## tetragonal Ti2CO2 (I-4m2), 2D sheet, 3 layers
optB88-vdW results
CBM effective mass: 0.47 m_0

## rhombohedral Bi2SSeTe (R3m)
PBE+D3(BJ) results
remark: doubtful: the gap is so narrow that the bands may be inverted
CBM effective mass: 0.14 m_0

## orthorhombic YScAl3N5 (Imm2)
PBE results
CBM effective mass: 0.39 m_0

## triclinic Cd3Br4Cl2 (P-1), 2D sheet, 1 layer
rev-vdW-DF2 results
CBM effective mass: 0.39 m_0

## rhombohedral Zn2PI (R3m)
GLLB-SC results
CBM effective mass: 0.20 m_0

## orthorhombic ordered Al0.5In0.5P0.5As0.5 (I212121)
PBEsol results
CBM effective mass: 0.10 m_0

## tetragonal Li2KAgF4 (I-4)
LDA results
remark: doubtful: it relaxed to a cell whose proportions differ from the given one's by over 8%
CBM effective mass: 0.62 m_0

## InAl2GaO6 (R3)
PBE+D3(BJ) results
CBM effective mass: 0.31 m_0

## trigonal SrPb2MgNb2O9 (P-3m1)
PW91 results
CBM effective mass: 0.67 m_0

## rhombohedral BiSbSTe2 (R3m), 2D sheet, 1 layer
PBE+D3(BJ) results
CBM effective mass: 0.10 m_0

## β-GaSe (P63/mmc), sheet, 2 layers
LDA results
CBM effective mass: 0.13 m_0

## Mg3ZnSO3 (Amm2)
PBEsol results
CBM effective mass: 0.27 m_0

## monoclinic ordered Sn0.5Ge0.5Se (P21/m), 2D sheet, 2 layers
SCAN results
CBM effective mass: 0.18 m_0

## Cs2PdPt2S4 (C2/m)
PBEsol results
CBM effective mass: 1.42 m_0

## Sc3Al2N5 (C2/m)
PBEsol results
remark: doubtful
CBM effective mass: 0.31 m_0

## monoclinic ordered SnSe1.25S0.75 (Cm), 2D sheet, 2 layers
PBE+D3(BJ) results
remark: doubtful
CBM effective mass: 0.34 m_0

## monoclinic Al5InPAs5 (Pm)
r2SCAN results
CBM effective mass: 0.32 m_0

## monoclinic AsPTe3 (C2/m), 2D sheet, 3 layers
r²SCAN+D3(BJ) results
CBM effective mass: 0.09 m_0

## monoclinic SrPbZrTiO6 (Pm)
PBE results
remark: doubtful
CBM effective mass: 0.98 m_0

## monoclinic InB5N6 (Cm)
PBE results
CBM effective mass: 0.54 m_0

## monoclinic Sc2In2AlGaN6 (Cm)
mBJ results
CBM effective mass: 0.27 m_0

## orthorhombic ordered Sc0.25In0.5Al0.125Ga0.125N (Amm2)
PBE results
CBM effective mass: 0.12 m_0

## tetragonal GeCSi6O16 (P-4)
vdW-DF-cx results
CBM effective mass: 0.67 m_0

## As2PN5 (Cm)
PBEsol results
CBM effective mass: 0.33 m_0

## rhombohedral ordered Mg0.5Zn0.5SiO3 (R3)
RPBE results
CBM effective mass: 0.38 m_0

## monoclinic SnPtSSe3 (C2/m)
GLLB-SC results
remark: doubtful
CBM effective mass: 0.72 m_0

## trigonal MgCd2SeTe2 (P3m1)
GLLB-SC results
CBM effective mass: 0.13 m_0

## monoclinic Hf2TiSnS8 (Cm)
PBE+D3(BJ) results
CBM effective mass: 0.52 m_0

## triclinic Sn3Se2S4 (P-1), 2D sheet, 2 layers
r²SCAN+D3(BJ)-ATM results
remark: doubtful
CBM effective mass: 0.37 m_0

## HfSn3Si2Ge2O16 (Pmm2)
vdW-DF-cx results
CBM effective mass: 0.26 m_0

## rhombohedral Be3ZnS2Te2 (R3m)
r2SCAN results
CBM effective mass: 0.40 m_0

## tetragonal CsSrBrCl2 (P4mm)
PBEsol results
CBM effective mass: 0.40 m_0